Simulation summary

| Crystal | Space group | Functional | Remark | E_mix (ref. MgAg2SiSe4 and MgAg2SiS4, both Pmn21) [meV/atom] |
|---|---|---|---|---|
| Ag2MgSiSe2S2 | #7 | HSEsol | doubtful: it includes the strain energy of another functional's geometry | 4.445 |